1. gas-phase reaction CH3CH2OH + cyclo[OSiH2OSiH2OSiH2] → CH3CH2OSiH2OSiH2OSiH2OH, second reactant: a molecular model of a siloxane ring of three Si; surface modeled: silica: transition-state theory with Eckart tunneling on CCSD(T)//ωB97X-D3(BJ) (remark: not checked against measurements) log₁₀ of the second-order rate constant (cm³ molecule⁻¹ s⁻¹) in the infinite-pressure limit at 100 °C -27.1, log₁₀ of the second-order rate constant (cm³ molecule⁻¹ s⁻¹) in the infinite-pressure limit at 200 °C -24.4, log₁₀ of the second-order rate constant (cm³ molecule⁻¹ s⁻¹) in the infinite-pressure limit at 300 °C -22.7, log₁₀ of the second-order rate constant (cm³ molecule⁻¹ s⁻¹) in the infinite-pressure limit at 400 °C -21.4
2. Pt on Pd's site in free-standing monolayer PdS2 (pentagonal): HSE (remark: a hybrid suits the metal reservoir poorly; not checked against measurements) formation energy when neutral (from fcc Pt and fcc Pd) -0.15 eV
3. bare monoclinic HfO2(-111) substrate, ordered monolayer of the phosphonic acid C18H39O3P (R-PO(OH)2 → RPO3H* + H*, R = octadecyl, H* on a surface anion), packing density 4.58 molecules/nm², 2 per supercell: BEEF-vdW on rev-vdW-DF2 geometries (remark: not checked against measurements; a proton has passed between the heads, so the equation gives their average form) ΔE_rxn per molecule (vs uncoated surface + gas, negative if favourable) -2.86 eV
4. interstitial C at the Σ11 (113)[1-10] symmetric tilt grain boundary in fluorite CoSi2, solute coverage 1.07 atoms/nm²: r²SCAN (remark: not checked against measurements) segregation energy relative to the equivalent site in bulk CoSi2 (negative if bound), most stable site -1.27 eV
5. (2×1) Si(100) with H on every dimer atom, one each, etch step (*Si)2(*SiH)SiF + F2(g) → (*Si)(*SiH)SiF2 + *SiF (F2 breaking the Si-Si back bond), 1.18 nm^2 surface supercell: rev-vdW-DF2//r2SCAN+rVV10 (remark: not checked against measurements) ΔE_rxn (separated reactants → product) -6.88 eV
6. gas-phase dissociative ionization e⁻ + Ti(NEt2) → Ti + NEt2⁺ (rearranged) + 2 e⁻: PBE0-D3(BJ)//ωB97X-D3(BJ) (remark: not checked against measurements; a ground state's spin is unsure) thermodynamic threshold energy at 0 K 8.25 eV
7. gas-phase dissociation B(NHMe)3 → B(NHMe)2 + NHMe: r2SCAN-D4//ωB97X-D3(BJ) (remark: not checked against measurements) bond dissociation energy at 0 K 4.68 eV
8. O interstitial in an amorphous In-Zn mixed oxide (In:Zn = 1:3 by moles of metal), at a site where it rests at charge 0 as a peroxide ion, with O bonded to Zn at 1.94 Å, Zn at 2.08 Å, Zn at 2.15 Å, and O bonded to Zn at 1.99 Å, Zn at 2.14 Å, Zn at 2.29 Å: HISS (remark: a learned potential made the glass; not checked against measurements, and a related check on crystals missed; a single hole may be bound too weakly; one site in one model; includes a lasting rearrangement of the glass; a lower form of another sort isn't counted) U_eff -1.85 eV